{"compound": "TiVGe2Si2", "space_group": "F222", "system": "(110) facet, thickness t = 6.2 Å", "method": "PBEsol", "E_vac − E_F [eV]": 4.66}
{"compound": "α-quartz SiO2", "space_group": "P3221", "method": "LDA", "lattice parameter a [angstrom]": 4.878, "unit-cell parameter c [angstrom]": 5.381, "ρ_calc [g/cm³]": 2.699, "mean nearest-neighbor separation [angstrom]": 1.613, "average distance from Si to its 4 nearest neighbors [angstrom]": 1.616, "measured": "a = 4.913 Å (low quartz (α-quartz)), density 2.65 g/cm³ (β-quartz (low-temperature form, trigonal), 293 K)"}
{"compound": "In4GaAs5", "space_group": "Imm2", "system": "(100) surface, 8.6 Å film", "method": "HSE06+D3(BJ)-ATM", "E_vac − E_CBM [eV]": 3.90}
{"compound": "Nb3CN2", "space_group": "Amm2", "system": "(010) facet, thickness t = 9.1 Å", "method": "r2SCAN", "mean nearest-neighbor separation [angstrom]": 2.049, "film thickness measured between the outermost atomic centers [angstrom]": 8.169, "shortest interatomic contact [angstrom]": 1.978}
{"compound": "Ni2AlAs", "space_group": "Pmc2_1", "system": "(010) facet, thickness t = 5.7 Å", "method": "MACE-MPA-0 (machine-learned potential)", "surface formation energy [J m⁻²]": 0.76}
{"compound": "ordered Sn0.5Ge0.5Se2", "space_group": "P-3m1", "method": "rev-vdW-DF2", "density of states within about 0.4 eV of the Fermi energy [states/eV per atom]": 0.374}
{"compound": "ordered Mg0.6Zn0.4O", "space_group": "C2/m", "system": "(100) facet, thickness t = 17.5 Å", "method": "PBE", "E_vac − E_CBM [eV]": 3.88}
{"compound": "Pb3CdS4", "space_group": "R-3m", "system": "(11-20) facet, thickness t = 8.2 Å", "method": "PBEsol", "IP [eV]": 4.85}
{"compound": "SrCa2F6", "system": "(110) film, about 10 Å thick ({111} on the underlying cubic axes)", "method": "LDA", "IP [eV]": 8.22}
{"compound": "ZrGa2", "space_group": "Cmmm", "system": "(010) facet, thickness t = 19.5 Å", "method": "vdW-DF-C09", "computed band-gap energy [eV]": 0.00}
{"compound": "Pt5HgP", "space_group": "P4/mmm", "system": "iron atom occupying a platinum lattice site (Fe_Pt) (12-fold site), 1 out of 20", "method": "PBEsol", "substitution energy E_sub [eV]": 0.52}
{"compound": "YSc2Al2GaN6", "space_group": "C2", "method": "PBE", "m_e* [mₑ]": 0.42}
{"compound": "GeTiO4", "space_group": "Cmmm", "system": "(100) facet, thickness t = 6.4 Å", "method": "PBEsol", "E_vac − E_CBM [eV]": 5.18}
{"compound": "Ga2Al3As2SbP2", "space_group": "Cm", "method": "LDA", "formation enthalpy [eV per atom]": -0.37}
{"compound": "europium selenide", "space_group": "Fm-3m", "method": "PW91", "highest spin magnetic moment among all atomic sites [Bohr magnetons]": 6.762, "measured": "ordered moment 6.96 μB (NaCl type, for Eu, extrapolated to 0 K)"}
{"compound": "SnGe3S2Se2", "space_group": "Pm", "method": "rVV10", "mean atomic volume [Å^3/atom]": 24.6}